Sb8Se6Te5S, sheet by PBE+D3(BJ) (remark: doubtful) -> CBM depth below vacuum 3.9 eV